Computed values

ZrOSe in P213
functional: an independent-particle absorption spectrum (r²SCAN, shifted to HSE06's gap)
birefringence at 589 nm: 0.000
refractive index at 589 nm: 2.94
theoretical height of the onset of absorption above the band gap: 0.67 eV